First-principles data

[DD-PBE0 on HSE06 geometries] monoclinic HfO2, nearest-neighbor v_{O}–Al_{Hf} pair, charge +2, spin 1/2, on the O site with 3 Hf at a mean 2.08 Å, about C1 symmetry, nucleus: Al with 5 O at 1.85 to 1.91 Å, part of the defect, 1.86 Å from the atom with the most spin: ²⁷Al C_Q = 5.63 MHz, N↑ − N↓ in the atom's Voronoi cell = -0.009 electrons
[DFT-r2SCAN] amorphous In-Zn oxide (In:Zn = 1:3), O atom (neighbours Zn at 1.94 Å (which has 4 O), In at 2.03 Å (5 O), Zn at 2.06 Å (4 O), Zn at 2.09 Å (6 O); 2.53 Å from the defect) at interstitial H (charge -1; as H on metal; nearest metals Zn at 1.7 Å, Zn at 1.7 Å, Zn at 2.9 Å, In at 2.9 Å and Zn at 3.1 Å) (remark: not checked against measurements; a learned potential made the glass; usually not the lowest form at this charge; without the cell's charged background, about 0.2 eV higher per unit of positive charge; with the core hole its sign may differ): initial-state chemical shift of the O 1s binding energy from its mean in the defect-free film = -0.50 eV, initial-state oxygen 1s core-electron binding energy minus that of the same atom without the defect = -0.68 eV
[DFT-r2SCAN] Ge substituting for Zn, with H added, near the a-HfO2/a-InGaZn4O7 interface, in the amorphous InGaZn4O7, 2.3 Å away from interface 1 (remark: one site in one model; this method missed its lab check): O-H bond distance, charge state +3 = 0.974 Å, harmonic O–H stretching wavenumber in charge state +3 = 3604 cm⁻¹, anharmonically corrected O-H stretching frequency, q = +3 = 3411 cm⁻¹, harmonic O–deuterium stretch wavenumber, q = +3 = 2624 cm⁻¹, anharmonic O–D stretching-mode wavenumber (q = +3) = 2521 cm⁻¹
[ωB97X-D3(BJ)] gaseous InCpMe2⁻, doublet, rearranged, anion of: (cyclopentadienyl)dimethylindium: Hirshfeld charge on In = 0.23 e, net Hirshfeld spin population at the In site = 0.69
[ωB97M-V/SMD//B3LYP-D4 with no outer waters] the aqueous conversion of [Fe(C2H8NO)2(OH)2(H2O)2]³⁺ (octahedral, sextet, ligand bound by 2 alcohol OH, protonated at amine N ×2 and coordinated alcohol O ×2) to [Fe(C2H7NO)2(H2O)3]³⁺ (octahedral, sextet, ligand bound by 1 alcohol O, 1 alcohol OH and 1 amine N, protonated at amine N and coordinated alcohol O), balanced by liquid water; ligand, in any protonation state: ethanolamine (remark: not checked against measurements): standard Gibbs free energy change at 25 °C = -0.2 kJ/mol
[DFT (LDA)] orthorhombic antipolar ZrO2 (space group No. 61, Pbca) containing lead on 3.12% of its cation sites and charge-balancing oxygen vacancies on 1.56% of its O sites, zero stress, one Zr31PbO63 special quasirandom structure (SQS) (remark: not checked against measurements): energy difference from the polar Pca2_1 phase, E − E(Pca2_1) = -10.4 meV per formula unit
[LAK on r2SCAN geometries] non-crystalline InGaZnO4, O atom (bonded to 3 In and 1 Ga; 2.89 Å from the defect) at an O vacancy holding one H (charge +1; as H on metal; the missing O was bonded to 1 In and 3 Ga; nearest metals Ga at 2.0 Å, Ga at 2.3 Å, Ga at 2.4 Å, In at 2.5 Å and Ga at 3.7 Å) (remark: such values missed their lab check; a learned potential made the glass; the sign means little, as η is near 1): ¹⁷O quadrupolar coupling constant C_Q = -2.64 MHz
[DFT-r2SCAN] Ta (space group Im-3m, #229), under (112)[11-1] shear, all other stress components relaxed: τ_true at shear strain γ = 1.4% = 0.80 GPa, τ_true at shear strain γ = 3.5% = 2.10 GPa, τ_true at shear strain γ = 7% = 4.00 GPa, τ_true at shear strain γ = 8.8% = 4.64 GPa, τ_true at shear strain γ = 9.6% = 4.74 GPa, τ_true at shear strain γ = 10.5% = 4.67 GPa
[DFT-r2SCAN] O_i defect in amorphous In-Ga oxide, cation ratio In:Ga = 2:1, at a site where it rests at charge 0 as a peroxide ion, with O bonded to In at 2.26 Å, In at 2.35 Å, and O bonded to Ga at 1.93 Å, In at 2.21 Å, In at 2.40 Å, Fermi level at the conduction band minimum, against ½O2 (remark: a learned potential made the glass; not checked against measurements, and a related check on crystals missed; a single hole may be bound too weakly; one site in one model): defect formation energy E^f[X^q] for q = -1 = -0.05 eV
[optB88-vdW//rev-vdW-DF2] the reaction AlCpI2* → AlCpI* + I* on Al/Rh-terminated RhAl(110) (remark: this method puts whole depositions too far uphill): reaction energy E_rxn, non-interacting separate adsorbates = -0.48 eV
[ωB97X-D3(BJ)] gas-phase protolysis Ir(acac)(CO)2 + HCOOH → Ir(HCOO)(CO)2 + Hacac, Hacac: acetylacetone (enol), acac: acetylacetonate: first reactant's reacting Ir–O bond length = 2.04 Å, Mayer bond index for the Ir-O bond that reacts in the first reactant = 0.94, net charge on the Ir atom in reactant 1 by Hirshfeld partitioning = 0.09 e, length of the hydrogen–oxygen bond that reacts in the second reactant = 0.97 Å, MBO of the reacting H–O bond in reactant 2 = 0.95
[HSE06 on r2SCAN geometries] amorphous multicomponent oxide with In, Ga and Zn cations in a mole ratio of 3:1:1, O atom (bonded to 3 In; 3.72 Å from the defect) at an O vacancy (charge +2; the missing O was bonded to 2 In and 2 Zn; nearest metals In at 2.2 Å, In at 2.3 Å, Zn at 2.4 Å, Zn at 2.8 Å and Zn at 3.0 Å) (remark: such values missed their lab check; a learned potential made the glass): ¹⁷O quadrupolar coupling constant C_Q = 5.45 MHz
[HSE06-D3(BJ)//r2SCAN+rVV10] otherwise H-covered Si(001)-2×1, reaction SbH3(g) → SbH2* + H* (dissociative adsorption) at the two atoms of one dimer (bare Ge and bare Ge), 2.36 nm² cell (remark: r2SCAN+rVV10 missed its lab check on barriers): activation barrier relative to the adsorbed state = 0.61 eV, E_TS relative to separated reactants = -0.38 eV, reverse activation energy = 2.00 eV
[DFT-HSE06] beta-Si3N4 (space group P63/m, #176), Ti_{i}, using elemental reference phases for the atomic chemical potentials (remark: a lower state may be missing; a hybrid suits this metal reservoir poorly; not checked against measurements): formation energy at the VBM for charge state -4 = 26.80 eV
[PBEsol on r2SCAN+rVV10 geometries] freestanding rutile-type GeO2 (P42/mnm) nanosheet with (101) faces and a thickness of 6 cation layers, 2×1 surface unit cell, area 46 Å², H2O adsorbed on both sides, 1 on each (remark: not checked against measurements): formation energy from bulk rutile (P42/mnm) and free H2O molecules at 0 K = 262.3 meV per cation
[rev-vdW-DF2] Mo(N(CH3)2)3 adsorbed on Si-terminated tetragonal MoSi2(112) precovered with 14.5 Si per nm², 1.65 nm² of surface per periodic cell (remark: the surface itself rearranges; an adsorbed state may be short-lived; the search may have missed a lower arrangement of the layer): minimum adsorbate–surface Mo–Si distance = 2.38 Å, minimum adsorbate–surface N–Si distance = 1.84 Å, d_max(Mo-N) within the adsorbate = 2.48 Å, d_max(C-N) within the adsorbate = 1.49 Å
[HSE06 + one-dimensional multiphonon theory] 4H-SiC (space group P63mc), interstitial Fe, net spin 3 μB at charge +1 and 2 μB at charge 0, in a metastable form at charge +1 (remark: from an extrapolated curve; other routes probably dominate; such values missed their lab check badly, and real capture can be far faster): direct nonradiative multiphonon electron capture cross section at T = 300 K, initial charge state +1 = 4e-19 cm², direct nonradiative multiphonon electron capture cross section at T = 150 K, initial charge state +1 = 4.3e-19 cm², direct nonradiative multiphonon electron capture cross section at T = 450 K, initial charge state +1 = 6.8e-19 cm², electron capture coefficient C_n at 300 K by direct multiphonon capture, initial charge state +1 = 7.8e-12 cm³/s, thermal activation energy of σ_n near 300 K, electron capture at q = +1 = 0.02 eV, σ_p (direct multiphonon, 300 K, q = 0) = 7.4e-23 cm²
[a mean-field microkinetic model on RPBE//rev-vdW-DF2 (worse than guessing on published processes)] thermal atomic layer deposition of RuAl from RuF5 followed by Al(C2H5)3 on the Al-terminated RuAl(100) surface, doses: 10 Pa for 2 s then 100 Pa for 10 s, with 5 s purges (remark: this model missed its lab check; saturation is unsure, as dense layers rebuild the surface; no growth of RuAl, with solid AlF3 favoured; that may be false, as this functional puts deposition too far uphill; not yet steady): net Al growth per cycle at 300 °C = -0.040 atoms/nm², net Ru growth per cycle at 300 °C = 0.00 atoms/nm²
[RPBE] non-defect Ga-O bond near the interface of a-InGaZnO4 covered by a-HfO2, 1.4 Å into the amorphous InGaZnO4 from interface 2, total charge 0, reaction: among the atoms of Ga-O + H2, a step that breaks Ga-O and H-H and forms Ga-O, In-H, Zn-O and O-H (remark: one path at one site in one model; a more direct path may be much lower; not checked against measurements): forward activation energy = 0.79 eV, reverse activation energy = 0.91 eV
[DD-PBE0] an O vacancy in amorphous In-Ga oxide (In:Ga = 1:2), 180-atom sample no. 7 (remark: a learned potential made the glass; not checked against measurements): (+2/0) charge transition level below the conduction band minimum, between the most stable site of each charge state = 0.16 eV
[r2SCAN+rVV10] polar orthorhombic (Pca21) ZrO2 with Mg on 3.12% of the cation sites and compensating vacancies on 1.56% of the O sites, (001) layer under equibiaxial strain of +1%, one Zr31MgO63 special quasi-random cell, domain-wall-free switching through Pbcm with oxygen displaced across the cation layers (remark: this method missed its lab check; real films switch at far lower fields): intrinsic coercive field from max. dE/dP along the path, forward switching = 13.6 MV/cm, homogeneous-switching coercive field from the path's steepest slope, backward = 13.6 MV/cm
[PBEsol + Landauer transport] C at the Σ7 (111) twist grain boundary in fcc Cu, interstitially segregated, 2.58 solute atoms per square nanometre (remark: the same calculation in r2SCAN missed its lab check on pure metals' clean boundaries; the solute changed the boundary's structure; may not be converged): ΔRA relative to the clean boundary = 0.281 fΩ m², resistance-area product = 0.387 fΩ m², mean probability of electron backscattering at the interface = 30.1 %, areal Landauer conductance = 0.7777 ×10¹⁵ S/m²
[rev-vdW-DF2] bulk solid Ga(C2H7N)H3 (C2H7N structure in SMILES: CNC), crystal of discrete molecules packed in C2/c, 4 f.u. in the primitive cell: calculated density = 1.479 g/cm³, unique-axis lattice constant = 6.316 Å, lowest optical phonon frequency at Γ = 38 cm⁻¹
[r2SCAN+rVV10] amorphous Al2O3 with 7.2 OH per nm², reaction [C5H7O2]* + AlMe2(OiPr) → Me* + [C5H7O2]AlMe(OiPr)* (AlMe2(OiPr) = isopropoxodimethylaluminium) at a full inhibitor layer of acetylacetone (enol) (bound by Hacac + OH* → C5H7O2* + H2O; 3.6 per nm²), less one molecule per cell,, 1.11 nm² cell (remark: not checked against measurements; a higher saddle may lie on the way; one patch of a glass that a learned potential made; the slab has a lower form): E_TS relative to the separated reactants = -0.16 eV, activation energy from the adsorbed state = 1.31 eV
[r2SCAN+rVV10//rev-vdW-DF2] WO adsorbed on W(110) (remark: the same calculation in rev-vdW-DF2 missed its lab check): formation energy with W(s), H2O(g) and H2(g) as reference states = 0.04 eV
[harmonic transition-state theory on r2SCAN+rVV10//rev-vdW-DF2] surface reaction CCHCHCCHC_ads → CCHCHC_ads + CHC_ads over Ni(111) (remark: the same calculation in rev-vdW-DF2 missed its lab check on barriers; the barrier may be too low, as DFT didn't follow the whole path): base-10 logarithm of the forward reaction rate constant in s⁻¹ at 200 °C = 2.7, base-10 logarithm of the forward reaction rate constant in s⁻¹ at 300 °C = 4.5, base-10 logarithm of the forward reaction rate constant in s⁻¹ at 400 °C = 5.8, log10 of the backward rate constant in site⁻¹ s⁻¹ at 300 °C and unit coverages = 4.4
[PBEsol on r2SCAN geometries] monoclinic HfO2(001) between TiN(111) electrodes, model's only O atom bonded to three Hf and one Ti in the monoclinic HfO2(001) in a stack (remark: atoms' shifts narrowly missed their lab check; one small model of the interface; the shift's zero is unsure by a few tenths of an eV): initial-state O 1s binding-energy shift (relative to the mean line 3 to 5.5 Å from the metal in the monoclinic HfO2(001)) = -0.23 eV
[RPBE//rev-vdW-DF2] Ta2Si (space group I4/mcm, #140): formation energy = -0.55 eV per atom; vs experiment: formation enthalpy -30 kcal/mol (298 K)
[ωB97M-V//ωB97X-D3(BJ)] gas-phase dissociation TaF4(SMe)⁻ → TaF3(SMe)⁻ + F (remark: not checked against measurements): ΔE_diss(0 K) = 5.76 eV
[transition-state theory on optB88-vdW//r2SCAN+rVV10] bare TiN(100) slab, reaction Si(nPr)(OMe)3 → C6H15O3Si* + H* (by C-H scission, with the H going to the surface's N; Si(nPr)(OMe)3 = trimethoxy(propyl)silane), 10 Pa gas pressure, 1.16 nm² cell (remark: r2SCAN+rVV10 missed its lab check on sticking probabilities; crowded by its periodic images; with estimated vibrations): log10 of the surface reaction rate constant relative to the adsorbed state, k in s⁻¹, T = 250 °C = -0.2
[PBEsol on HSE06 geometries] rutile TiO2, Cu_{Ti}, charge -1, spin 1, about D2h symmetry, nucleus: Ti with 6 O at 1.90 to 1.99 Å, 2.92 Å from the atom with the most spin, mean of 2 alike: N↑ − N↓ in the atom's Voronoi cell = 0.001 electrons
[optB88-vdW//rev-vdW-DF2] atomic F adsorbed on Ru/Si-terminated RuSi(110) (CsCl structure), 0.97 nm² of surface per periodic cell (remark: not checked against measurements; the surface itself rearranges): integral formation energy per adsorbate at 12.3 nm⁻², referred to gaseous F2 = -3.41 eV